With hybrid DFT (HSE06), we obtain for famatinite In0.25Ga0.75As (external pressure of 1.5 GPa) (remark: without LO-TO splitting) a highest-frequency Γ mode without LO–TO splitting of 276 cm⁻¹.